At the HSE06 level, SnCaF₆ [#148] shows a calculated minimum direct band gap of 8.15 eV.

According to HSE06, IrTlCs₂Br₆ [#225] has a calculated minimum direct band gap of 2.85 eV and a calculated band gap including spin-orbit coupling of 2.33 eV.

According to HSE06, defect chalcopyrite Ga₂ZnS₄ has a calculated minimum direct band gap of 3.54 eV.

At the HSE06 level, Mn₂Cs₃GeCl₉ [#160] shows a calculated minimum direct band gap of 4.27 eV.

At the HSE06 level, PdNa₂Cl₄ [#65] shows a calculated minimum direct band gap of 1.99 eV.

According to HSE06, GaSbO₄ [#113] has a calculated minimum direct band gap of 3.02 eV.

According to HSE06, La₂KCsO₄ [#6] has a calculated minimum direct band gap of 4.89 eV.

At the HSE06 level, As8O11 [P1] shows a calculated minimum direct band gap of 3.73 eV and a crystal density of 3.51 g/cc.